{"formula": "bare Cu2O(111)", "case": "ordered monolayer of the amine C4H11N (R-NH2 → RNH2*, R = butyl), 3.23 molecules per nm², 1 per cell", "xc": "r²SCAN+rVV10 on rev-vdW-DF2 geometries", "remark": "not checked against measurements; a non-stoichiometric surface may be more stable; includes a rearrangement of the surface", "reaction energy per molecule relative to the uncoated surface and gas-phase molecules (negative = favorable) [eV]": -2.04}
{"formula": "gas-phase dissociation Ni(allyl)2 → Ni(allyl) + allyl", "xc": "ωB97M-V//ωB97X-D3(BJ)", "remark": "not checked against measurements", "dissociation energy at 0 K [eV]": 3.26}
{"formula": "surface reaction CH₃C(CH)CC(CH₂)CH₃(ads) + O(ads) → CH₃C(CH)CC(CH)CH₃(ads) + OH(ads) on Ru(10-11)", "xc": "harmonic transition-state theory on RPBE//rev-vdW-DF2", "lg(kf/s⁻¹) at 200 °C, site-normalised, unit coverages": -1.2, "lg(kf/s⁻¹) at 300 °C, site-normalised, unit coverages": 1.4, "lg(kf/s⁻¹) at 400 °C, site-normalised, unit coverages": 3.2, "log₁₀(k_−1/s⁻¹), reverse step, per site with θ = 1 for each reacting adsorbate, T = 300 °C": 2.8}
{"formula": "4H-SiC", "sg": "P63mc", "case": "As on Si's site next to interstitial C, 4H polytype, charge 0, spin 1/2, on the hexagonal site of Si, about Cs symmetry, nucleus: As with 4 C at 1.77 to 1.93 Å, part of the defect, 1.77 Å from the atom with the most spin", "xc": "r²SCAN on HSE06 geometries", "remark": "the isotropic part lacks core polarization; in a test radical the isotropic part was over 25% off the all-electron value", "⁷⁵As isotropic hyperfine coupling constant a_iso [MHz]": -51.3, "axial component T of the As-75 hyperfine tensor (A∥ = a_iso + 2T) [MHz]": -5.36}
{"formula": "hexagonal Os", "sg": "P6₃/mmc, No. 194", "case": "freestanding 0.69-nm-thick (11-20)-oriented thin film, 5-atomic-layer-thick film", "xc": "DFT (r2SCAN)", "density of states at the Fermi level [states/(eV atom)]": 1.24}
{"formula": "zincblende InAs", "case": "Mg at an interstitial site, μi = μi(pure element) for every species", "xc": "hybrid DFT (HSE06)", "remark": "a lower state may be missing; not checked against measurements", "ΔHf (EF = E_VBM + Eg/2) [eV]": -0.44, "energetically most favorable charge state, Fermi level halfway between VBM and CBM [e]": 2, "formation energy (charge +2, Fermi level at VBM) [eV]": -0.87}
{"formula": "hydroxylated bixbyite Y2O3(111), with 3.1 bridging OH per nm²", "case": "surface Y atom (bonded to 5 O, and to O of the adsorbate; 1.3 Å below the adsorbate-free surface's top heavy atom; one of 2 alike) beside the adsorbed product of the step O-H* + MoO2Cl2 → O-MoO2Cl* + HCl, coverage 0.52 per nm²", "xc": "r²SCAN+rVV10", "remark": "the product may have lower forms", "length of the shortest yttrium–oxygen bond [angstrom]": 2.17, "length of the longest yttrium–oxygen bond [angstrom]": 2.35, "surface–adsorbate Y–O bond length [angstrom]": 2.42}
{"formula": "free pair of neutral phosphorus and platinum atoms", "case": "in the lowest electronic state located", "xc": "scalar-relativistic r²SCAN", "E(HOMO) at a distance of 0.6 Å [eV]": -6.57, "E(HOMO) at a distance of 0.7 Å [eV]": -6.30, "E(HOMO) at a distance of 0.8 Å [eV]": -5.58, "E(HOMO) at a distance of 0.9 Å [eV]": -5.09, "E(HOMO) at a distance of 1 Å [eV]": -5.62, "E(HOMO) at a distance of 1.1 Å [eV]": -5.20}